Computed values

When N incorporated on the O sublattice (N_O) in theophrastite (H2NiO2) (doped with 8.33% nitrogen and biaxially strained by +0.75% in the (0001) plane) is calculated with rev-vdW-DF2, the lattice constant a is 3.166 Å, the lattice constant c is 4.441 Å, the mean distance from the doped site to its nearest neighbour is 1.033 Å and the change in volume per atom is 0.547 %. When tetragonal scheelite BiVO4 is calculated with r2SCAN, the lattice constant a is 5.122 Å and the lattice constant c is 11.62 Å. In the lab, BiVO4 (I41/a) shows a = 5.147, c = 11.722 Å (tetragonal scheelite type). We ran PBEsol on Hf incorporated on the Sc sublattice (Hf_Sc) (site 2 of 2) in YSc4InN6 (yttrium scandium indium nitride) [C2/m, No. 12] (1 out of 12) and found that its lattice constant a is 5.582 Å, its lattice constant b is 9.753 Å, its lattice constant c is 5.585 Å, its mean distance from the doped site to its 6 nearest neighbours is 2.225 Å and its change in volume per atom is -0.066 %. When HfSSe [P-3m1, No. 164] is calculated with r2SCAN+D3(BJ), the lattice constant a is 3.682 Å and the lattice constant c is 12.07 Å. When it is measured, a = 3.694 Å (CdI2 type). We ran PBEsol on Nb incorporated on the Mo sublattice (Nb_Mo) in TaWMoN3 (tantalum tungsten molybdenum nitride) [R3, No. 146] (1 out of 4) and found that its lattice constant a is 4.996 Å, its lattice constant c is 8.556 Å, its mean distance from the doped site to its 6 nearest neighbours is 2.193 Å and its change in volume per atom is 0.529 %. We ran LDA on In substituting for Ag in Ti2Ag [I4/mmm] (1 in 9) and found that its lattice constant a is 2.813 Å, its lattice constant c is 12.23 Å, its mean distance from the doped site to its 12 nearest neighbours is 2.886 Å and its change in volume per atom is 0.874 %. We ran PBE on 2H-AgCoO2 and found that its lattice constant a is 2.891 Å, its lattice constant c is 12.43 Å, its density is 7.339 g/cm³, its mean distance to the nearest neighbour is 1.980 Å and its shortest distance between two atoms is 1.922 Å. We ran PBE on ordered Cs0.5Rb0.5F [R-3m, No. 166] and found that its lattice constant a is 4.189 Å, its lattice constant c is 20.59 Å, its density is 4.082 g/cm³, its mean distance to the nearest neighbour is 2.937 Å and its shortest distance between two atoms is 2.908 Å. When VCrMo2N4 (vanadium chromium molybdenum nitride) [P-3m1, No. 164] is calculated with PBE (remark: doubtful), the lattice constant a is 2.805 Å, the lattice constant c is 10.88 Å, the density is 7.853 g/cm³, the mean distance to the nearest neighbour is 2.086 Å and the shortest distance between two atoms is 2.047 Å. We ran LDA on Bi incorporated on the Cd sublattice (Bi_Cd) in CdCr2S4 (cadmium chromium sulfide) [I41/amd, No. 141] (1 out of 4) and found that its lattice constant a is 7.148 Å, its lattice constant c is 10.09 Å, its mean distance from the doped site to its 4 nearest neighbours is 2.594 Å and its change in volume per atom is 2.081 %. When Li substituting for Ni in rutile NiF2 [P42/mnm] (1 in 8) is calculated with PBEsol (remark: not the ground state), the lattice constant a is 4.591 Å, the lattice constant c is 3.048 Å, the mean distance from the doped site to its 6 nearest neighbours is 2.003 Å and the change in volume per atom is -2.013 %. We ran PBE on zinc-blende NbN and found that its lattice constant a is 4.764 Å, its density is 6.568 g/cm³, its mean distance to the nearest neighbour is 2.063 Å and its shortest distance between two atoms is 2.063 Å. Experimentally, NbN (cubic, Fm-3m) has a density of 8.47 g/cm³ (298 K). When Zr substituting for Sc in ScTaO4 [C2/c] (1 in 4) is calculated with PBE, the lattice constant a is 6.756 Å, the lattice constant b is 10.71 Å, the lattice constant c is 4.990 Å, the mean distance from the doped site to its 8 nearest neighbours is 2.240 Å and the change in volume per atom is 0.307 %. We ran PBEsol on In substituting for Cd in zinc-blende CdSe [F-43m] (1 in 16) and found that its lattice constant a is 6.116 Å, its mean distance from the doped site to its 4 nearest neighbours is 2.700 Å and its change in volume per atom is 1.047 %. When Pb incorporated on the Hf sublattice (Pb_Hf) in ordered Hf0.2Zr0.6Ti0.2N [R3m, No. 160] (1 out of 4) is calculated with r2SCAN, the lattice constant a is 3.229 Å, the lattice constant c is 39.10 Å, the mean distance from the doped site to its 6 nearest neighbours is 2.448 Å and the change in volume per atom is 2.532 %. We ran PBEsol on CuMnSb [I-4m2] and found that its lattice constant a is 4.238 Å and its lattice constant c is 5.951 Å. We ran PBE+D3(BJ) on Mg substituting for Sb (site 2 of 3) in BiSb3Se2Te4 [R3m] (11.1% Mg) and found that its lattice constant a is 4.189 Å, its lattice constant c is 58.68 Å, its mean distance from the doped site to its 6 nearest neighbours is 2.904 Å and its change in volume per atom is -1.375 %. We ran PBEsol on Ga incorporated on the Ni sublattice (Ga_Ni) (next to 8 Fe and 4 Pt) in Fe4CoPtNi2 intermetallic [P4/mmm, No. 123] (1 out of 8) and found that its lattice constant a is 3.587 Å, its lattice constant c is 7.177 Å, its mean distance from the doped site to its 12 nearest neighbours is 2.612 Å and its change in volume per atom is 0.850 %. When TeSe [P3221, No. 154] (ε_biaxial = +1.6%, strain plane (0001)) is calculated with PBE+D3(BJ), the lattice constant a is 4.234 Å and the lattice constant c is 11.00 Å. When Sc incorporated on the Ti sublattice (Sc_Ti) in TiSiN2O [P21, No. 4] (with 16.7% scandium) is calculated with r2SCAN, the lattice constant a is 5.637 Å, the lattice constant b is 5.028 Å, the lattice constant c is 5.713 Å, the mean distance from the doped site to its 4 nearest neighbours is 2.051 Å and the change in volume per atom is 1.777 %. We ran LDA on ordered W0.25Mo0.75N [P3m1, No. 156] and found that its lattice constant a is 2.818 Å and its lattice constant c is 22.55 Å. When Li substituting for Zn (site 2 of 2) in MgZnO2 [P3m1] (1 in 8) is calculated with PBEsol, the lattice constant a is 3.250 Å, the lattice constant c is 10.28 Å, the mean distance from the doped site to its 4 nearest neighbours is 1.987 Å and the change in volume per atom is -0.924 %. We ran PBEsol on In substituting for Sn in SnGe [Pmma] (25% In) and found that its lattice constant a is 4.020 Å, its lattice constant b is 4.384 Å, its lattice constant c is 6.394 Å, its mean distance from the doped site to its 4 nearest neighbours is 2.718 Å and its change in volume per atom is -1.386 %. When Sn incorporated on the Sb sublattice (Sn_Sb) (site 3 of 6) in Ga7AsSb6 [Cm, No. 8] (1 out of 18) is calculated with r2SCAN, the lattice constant a is 7.434 Å, the lattice constant b is 4.290 Å, the lattice constant c is 24.68 Å, the mean distance from the doped site to its 4 nearest neighbours is 2.612 Å and the change in volume per atom is -0.022 %.